First-principles data

Formula  Symmetry  Method  Shear modulus [GPa]  Modulus of elasticity [GPa]  Poisson's ratio σ  Volumetric mass density [g/cc]  Bulk modulus [GPa]  Universal elastic anisotropy index
Au1 F2  Immm, orthorhombic  r2SCAN+rVV10  14.0  37.8  0.35  8.42  31.4  8.6
Fe3 Mg2 Sn1  R-3m, rhombohedral  r2SCAN  52.3  131  0.26  5.62  89.7  0.11